Simulation summary

r²SCAN+SOC run on Nb-Cu-Sn compound NbCuSn [Pnma], (010) surface, 7.8 Å film finished: work function φ = 4.26 eV
r2SCAN meta-GGA run on ScRuNiSi2 [I-4m2], (100) surface, 5.8 Å film finished: work function φ = 4.52 eV
r²SCAN+SOC run on Ti2Pt2Pd [P4/mbm], (100) surface, 3.6 Å film finished: work function φ = 4.58 eV
DFT (PBEsol) run on V3B3C [Cmcm], (001) surface, 7.4 Å film finished: work function φ = 4.59 eV
HSEsol+SOC run on Sc5GeS4, (110) film, about 12 Å thick ({210} on the underlying cubic axes), with Y for the outermost Sc finished: work function φ = 2.11 eV
r²SCAN+D3(BJ)-ATM run on Mg-Pt-Zn-Ga compound MgPt2Zn2Ga2 [R-3m], (11-20) surface, 8.6 Å film finished: work function φ = 4.52 eV
HISS run on SrNi2Ge2 [I4/mmm], (101) surface, 3.8 Å film (remark: doubtful) finished: work function φ = 4.52 eV
HSE06 hybrid DFT run on V-Mo compound VMo [Fd-3m], (110) surface, 8.6 Å film finished: work function φ = 4.70 eV
HSE12 run on Ta-Fe-Zn compound Ta4FeZn [P4/mcc], (101) surface, 3.9 Å film finished: work function φ = 4.25 eV
DFT (PBEsol) run on TaCoNiSi3 [R3m], (11-20) surface, 5.8 Å film finished: work function φ = 4.55 eV
r2SCAN meta-GGA run on HfSn4SSe9, aluminum substituting for tin (Al_Sn) (site 2 of 4) in a sheet, 12.5% Al (remark: doubtful) finished: work function φ = 6.32 eV
HSE06 hybrid DFT run on MgInBi [Pnma], (001) surface, 12.8 Å film finished: work function φ = 3.90 eV
HSE06 hybrid DFT run on Sc3CoIn2 [P4/mmm], (110) surface, 4.5 Å film finished: work function φ = 3.80 eV
HSE06 hybrid DFT run on YCo2BGe [I4mm], (100) surface, 7.4 Å film finished: work function φ = 3.68 eV
WC run on Fe-Co-Al compound FeCo5Al6 [Cmmm], (010) surface, 12.0 Å film finished: work function φ = 4.75 eV
DFT (PBEsol) run on Mn6Co5Ga [Cmmm], (010) surface, 18.1 Å film finished: work function φ = 4.77 eV
HSE06 hybrid DFT run on scandium zirconium tin carbide ScZrSnC [P63mc], (11-20) surface, 8.3 Å film finished: work function φ = 3.27 eV
AM05 run on Au8Ag3In2 [Cmmm], (110) surface, 7.0 Å film finished: work function φ = 4.21 eV
HSE06 hybrid DFT run on RuAgCu2, (11-20) film, about 8 Å thick, with Mg for the outermost Ag (remark: doubtful) finished: work function φ = 3.73 eV
r²SCAN+rVV10 run on Ta-Ni-Al compound TaNiAl2 [P4/mmm], (110) surface, 10.0 Å film finished: work function φ = 4.46 eV
rMS-RPBEl run on Y-Ni-Sn compound Y2Ni2Sn, (010) surface slab, about 11 Å thick, with Au for the outermost Ni finished: work function φ = 3.97 eV
N12 run on Hg2CuTi-type Mn2CoGa, (110) surface, 8.0 Å film (remark: doubtful) finished: work function φ = 4.35 eV
HSE06 hybrid DFT run on iron cobalt silicide FeCoSi [Pnma], (010) surface, 7.4 Å film (remark: doubtful) finished: work function φ = 4.46 eV
vdW-DF2 run on Ba-Zn-Ga compound BaZnGa [Pnma], (010) surface, 9.7 Å film finished: work function φ = 2.86 eV
r²SCAN+D3(BJ) run on niobium tungsten sulfide NbW3S8 [Pm], 2D sheet, 1 layer finished: work function φ = 5.92 eV
HISS run on Ir-Ni-Cu-Al compound IrNiCuAl [F-43m], (110) surface, 6.2 Å film (remark: doubtful: the cell's symmetry or starting geometry may have kept it from a lower structure) finished: work function φ = 4.98 eV
rMS-RPBEl run on Ba-Zn-Al compound BaZn2Al [R3m], (11-20) surface, 8.7 Å film finished: work function φ = 2.60 eV
optB88-vdW run on Sc5Co4Cu [P4/mmm], (110) surface, 4.3 Å film finished: work function φ = 2.70 eV
HSE06 hybrid DFT run on μ-phase Ta7Ni6, (10-11) surface, 12.5 Å film finished: work function φ = 4.32 eV
r2SCAN meta-GGA run on Fe-Ir compound Fe2Ir [C2/m], (100) surface, 16.7 Å film finished: work function φ = 4.38 eV
WC run on Zr-Ti-Sn compound ZrTiSn, (001) surface slab, about 8 Å thick (on the ordered crystal's own axes) finished: work function φ = 3.25 eV
HSE06 hybrid DFT run on titanium molybdenum carbide Ti4MoC4 [I4/m], (100) surface, 13.5 Å film finished: work function φ = 3.74 eV